Computed values

According to rev-vdW-DF2, the reaction Ru(acac)2(CO)* → Ru(acac)(CO)* + acac* on Ru(0001) (acac: acetylacetonate) has a Ru-O distance in the transition state (breaking bond) of 2.95 Å, a magnitude of the transition state's imaginary frequency (rigid slab) of 66 cm-1, a net Bader charge on the adsorbate in the transition state of -1.01 e and a zero-point correction to the forward barrier of -0.02 eV.